| compound | space group | system | functional | result |
|---|---|---|---|---|
| TiMoRe2 | Fm-3m | wavelength: 633, thickness: 10 | PBE | C* (CIE L*C*h) 0.00; solar absorption efficiency of a flat surface 35 %; visible light transmission (VLT) at 10 nm film thickness 14 %; width of the energy window where the principal components of Re ε differ in sign 0.00 eV; reflectance difference between polarizations at 633 nm 0 points; spectrally averaged (400–700 nm) volume-normalised absorption of a small nanosphere in water 8.6 μm² per μm³ |
| trigonal Y<sub>2</sub>NH<sub>2</sub> | P-3m1, #164 | wavelength: 633, thickness: 10 | PBE | C* (CIE L*C*h) 11; solar absorption efficiency of a flat surface 66 %; daylight transmission through a film of thickness 10 nm 60 %; width of the energy window where the principal components of Re ε differ in sign 0.00 eV |
| rhombohedral AlIrCa<sub>2</sub> | R3m, #160 | wavelength: 633, thickness: 10 | r2SCAN | C* (CIE L*C*h) 11; solar absorption efficiency of a flat surface 41 %; daylight transmission through a film of thickness 10 nm 33 %; width of the energy window where the principal components of Re ε differ in sign 0.00 eV |
| tetragonal In<sub>3</sub>HgPd<sub>4</sub> | P4/mmm, #123 | wavelength: 800, thickness: 10 | PBEsol | C* (CIE L*C*h) 7; solar absorption efficiency of a flat surface 31 %; daylight transmission through a film of thickness 10 nm 47 %; width of the energy window where the principal components of Re ε differ in sign 0.00 eV |
| cubic SnPd<sub>2</sub>Ca | Fm-3m, #225 | wavelength: 633, thickness: 10 | PBE | C* (CIE L*C*h) 14; solar absorption efficiency of a flat surface 38 %; visible light transmission (VLT) at 10 nm film thickness 44 %; width of the energy window where the principal components of Re ε differ in sign 0.00 eV; reflectance difference between polarizations at 633 nm 0 points |
| tetragonal Pd<sub>2</sub>LiH | I4/mmm, #139 | wavelength: 633, thickness: 10 | PBEsol | C* (CIE L*C*h) 6; solar absorption efficiency of a flat surface 32 %; visible light transmission (VLT) at 10 nm film thickness 33 %; width of the energy window where the principal components of Re ε differ in sign 0.00 eV; reflectance difference between polarizations at 633 nm 4 points |
| orthorhombic RhTi | Cmcm, #63 | wavelength: 633, thickness: 10 | r2SCAN | C* (CIE L*C*h) 5; solar absorption efficiency of a flat surface 43 %; visible light transmission (VLT) at 10 nm film thickness 21 %; width of the energy window where the principal components of Re ε differ in sign 0.00 eV; reflectance difference between polarizations at 633 nm 3 points |
| SrMg2Cd2 | I4/mmm | wavelength: 300, thickness: 10 | PBEsol | C* (CIE L*C*h) 5; solar absorption efficiency of a flat surface 26 %; visible light transmission (VLT) at 10 nm film thickness 36 %; width of the energy window where the principal components of Re ε differ in sign 0.00 eV; reflectance difference between polarizations at 300 nm 4 points |
| hexagonal Mo<sub>3</sub>SiP<sub>2</sub> | P-62m, #189 | wavelength: 633, thickness: 10 | r2SCAN | C* (CIE L*C*h) 2; solar absorption efficiency of a flat surface 51 %; visible light transmission (VLT) at 10 nm film thickness 27 %; width of the energy window where the principal components of Re ε differ in sign 0.00 eV; reflectance difference between polarizations at 633 nm 3 points |
| monoclinic TaTiS<sub>4</sub> | P2/m, #10 | wavelength: 633, thickness: 10 | r2SCAN | C* (CIE L*C*h) 19; solar absorption efficiency of a flat surface 63 %; visible light transmission (VLT) at 10 nm film thickness 49 %; width of the energy window where the principal components of Re ε differ in sign 0.46 eV; reflectance difference between polarizations at 633 nm 19 points |
| trigonal Y<sub>2</sub>SeI<sub>2</sub> | P-3m1, #164 | wavelength: 440, thickness: 10 | r²SCAN+rVV10 | C* (CIE L*C*h) 12; solar absorption efficiency of a flat surface 55 %; visible light transmission (VLT) at 10 nm film thickness 54 %; width of the energy window where the principal components of Re ε differ in sign 1.09 eV; reflectance difference between polarizations at 440 nm 47 points |
| ZrIrSn | P-62m | wavelength: 633, thickness: 10 | r²SCAN+rVV10 | C* (CIE L*C*h) 2; solar absorption efficiency of a flat surface 49 %; visible light transmission (VLT) at 10 nm film thickness 19 %; width of the energy window where the principal components of Re ε differ in sign 0.45 eV; reflectance difference between polarizations at 633 nm 10 points |
| hexagonal Pt<sub>2</sub>Ac | P6/mmm, #191 | wavelength: 633, thickness: 10 | PBE | C* (CIE L*C*h) 3; solar absorption efficiency of a flat surface 50 %; daylight transmission through a film of thickness 10 nm 18 %; width of the energy window where the principal components of Re ε differ in sign 0.00 eV |
| cubic Pd<sub>6</sub>Y<sub>2</sub>B | Fm-3m, #225 | wavelength: 633, thickness: 10 | PBEsol | C* (CIE L*C*h) 8; solar absorption efficiency of a flat surface 47 %; visible light transmission (VLT) at 10 nm film thickness 23 %; width of the energy window where the principal components of Re ε differ in sign 0.00 eV; reflectance difference between polarizations at 633 nm 0 points |
| hexagonal Sn<sub>2</sub>ReP<sub>2</sub> | P-6m2, #187 | wavelength: 633, thickness: 10 | PBEsol | C* (CIE L*C*h) 3; solar absorption efficiency of a flat surface 39 %; daylight transmission through a film of thickness 10 nm 21 %; width of the energy window where the principal components of Re ε differ in sign 0.14 eV |
| trigonal Al<sub>6</sub>Li<sub>5</sub>H<sub>4</sub> | P-3m1, #164 | wavelength: 633, thickness: 10 | r²SCAN+rVV10 | C* (CIE L*C*h) 1; solar absorption efficiency of a flat surface 16 %; visible light transmission (VLT) at 10 nm film thickness 12 %; width of the energy window where the principal components of Re ε differ in sign 0.55 eV; reflectance difference between polarizations at 633 nm 16 points |
| tetragonal In<sub>2</sub>Pd<sub>2</sub>Ba | P4/nmm, #129 | wavelength: 532, thickness: 10 | PBEsol | C* (CIE L*C*h) 20; solar absorption efficiency of a flat surface 34 %; visible light transmission (VLT) at 10 nm film thickness 45 %; width of the energy window where the principal components of Re ε differ in sign 0.00 eV; reflectance difference between polarizations at 532 nm 7 points |
| cubic RhTe | Pm-3m, #221 | wavelength: 633, thickness: 10 | PBEsol | C* (CIE L*C*h) 11; solar absorption efficiency of a flat surface 37 %; daylight transmission through a film of thickness 10 nm 20 %; width of the energy window where the principal components of Re ε differ in sign 0.00 eV |
| orthorhombic InSrLi | Pnma, #62 | wavelength: 300, thickness: 10 | PBE | C* (CIE L*C*h) 4; solar absorption efficiency of a flat surface 35 %; visible light transmission (VLT) at 10 nm film thickness 29 %; width of the energy window where the principal components of Re ε differ in sign 0.00 eV; reflectance difference between polarizations at 300 nm 12 points |
| orthorhombic Y<sub>3</sub>CSb | Cmcm, #63 | wavelength: 633, thickness: 10 | r2SCAN | C* (CIE L*C*h) 1; solar absorption efficiency of a flat surface 62 %; daylight transmission through a film of thickness 10 nm 38 %; width of the energy window where the principal components of Re ε differ in sign 0.00 eV |
| Ba2PtCuP2 | Pmm2 | wavelength: 633, thickness: 10 | PBEsol | C* (CIE L*C*h) 27; solar absorption efficiency of a flat surface 53 %; daylight transmission through a film of thickness 10 nm 49 %; width of the energy window where the principal components of Re ε differ in sign 0.32 eV |
| hexagonal Hf<sub>2</sub>CaN<sub>3</sub> | P6<sub>3</sub>/mmc, #194 | wavelength: 633, thickness: 10 | PBEsol | C* (CIE L*C*h) 28; solar absorption efficiency of a flat surface 56 %; visible light transmission (VLT) at 10 nm film thickness 76 %; width of the energy window where the principal components of Re ε differ in sign 0.04 eV; reflectance difference between polarizations at 633 nm 3 points |
| cubic PdMo<sub>4</sub>Nb<sub>3</sub> | Im-3m, #229 | wavelength: 633, thickness: 10 | r2SCAN | C* (CIE L*C*h) 4; solar absorption efficiency of a flat surface 30 %; visible light transmission (VLT) at 10 nm film thickness 18 %; width of the energy window where the principal components of Re ε differ in sign 0.00 eV; reflectance difference between polarizations at 633 nm 0 points; spectrally averaged (400–700 nm) volume-normalised absorption of a small nanosphere in water 11.1 μm² per μm³ |
| tetragonal Ni<sub>2</sub>BaP<sub>4</sub> | - | wavelength: 633, thickness: 10 | PBEsol | C* (CIE L*C*h) 4; solar absorption efficiency of a flat surface 53 %; daylight transmission through a film of thickness 10 nm 34 %; width of the energy window where the principal components of Re ε differ in sign 0.00 eV |
| cubic PdCa<sub>3</sub>Sr | Pm-3m, #221 | wavelength: 633, thickness: 10 | PBEsol | C* (CIE L*C*h) 18; solar absorption efficiency of a flat surface 35 %; visible light transmission (VLT) at 10 nm film thickness 54 %; width of the energy window where the principal components of Re ε differ in sign 0.00 eV; reflectance difference between polarizations at 633 nm 0 points; spectrally averaged (400–700 nm) volume-normalised absorption of a small nanosphere in water 54.3 μm² per μm³ |
| cubic Tc<sub>3</sub>ThC | Pm-3m, #221 | wavelength: 633, thickness: 10 | PBEsol | C* (CIE L*C*h) 3; solar absorption efficiency of a flat surface 42 %; daylight transmission through a film of thickness 10 nm 26 %; width of the energy window where the principal components of Re ε differ in sign 0.00 eV |
| tetragonal Au<sub>2</sub>YSi<sub>2</sub> | I4/mmm, #139 | wavelength: 633, thickness: 10 | PBE | C* (CIE L*C*h) 1; solar absorption efficiency of a flat surface 43 %; visible light transmission (VLT) at 10 nm film thickness 21 %; width of the energy window where the principal components of Re ε differ in sign 0.00 eV; reflectance difference between polarizations at 633 nm 3 points |
| cubic SnZnPt | F-43m, #216 | wavelength: 633, thickness: 10 | r2SCAN | C* (CIE L*C*h) 39; solar absorption efficiency of a flat surface 23 %; daylight transmission through a film of thickness 10 nm 57 %; width of the energy window where the principal components of Re ε differ in sign 0.00 eV |
| rhombohedral ThYS<sub>2</sub> | R-3m, #166 | wavelength: 633, thickness: 10 | PBEsol | C* (CIE L*C*h) 28; solar absorption efficiency of a flat surface 30 %; visible light transmission (VLT) at 10 nm film thickness 60 %; width of the energy window where the principal components of Re ε differ in sign 0.00 eV; reflectance difference between polarizations at 633 nm 13 points; spectrally averaged (400–700 nm) volume-normalised absorption of a small nanosphere in water 43.1 μm² per μm³ |
| Sc2TcAu | Fm-3m | wavelength: 633, thickness: 10 | r2SCAN | C* (CIE L*C*h) 3; solar absorption efficiency of a flat surface 38 %; visible light transmission (VLT) at 10 nm film thickness 28 %; width of the energy window where the principal components of Re ε differ in sign 0.00 eV; reflectance difference between polarizations at 633 nm 0 points; spectrally averaged (400–700 nm) volume-normalised absorption of a small nanosphere in water 17.0 μm² per μm³ |
| hexagonal Ru<sub>3</sub>ThSi<sub>2</sub> | P6/mmm, #191 | wavelength: 633, thickness: 10 | PBE | C* (CIE L*C*h) 6; solar absorption efficiency of a flat surface 40 %; visible light transmission (VLT) at 10 nm film thickness 25 %; width of the energy window where the principal components of Re ε differ in sign 0.00 eV; reflectance difference between polarizations at 633 nm 6 points; spectrally averaged (400–700 nm) volume-normalised absorption of a small nanosphere in water 15.3 μm² per μm³ |
| tetragonal GaPtGe | P4/nmm, #129 | wavelength: 1240, thickness: 10 | r2SCAN | C* (CIE L*C*h) 11; solar absorption efficiency of a flat surface 31 %; visible light transmission (VLT) at 10 nm film thickness 30 %; width of the energy window where the principal components of Re ε differ in sign 0.00 eV; reflectance difference between polarizations at 1240 nm 6 points |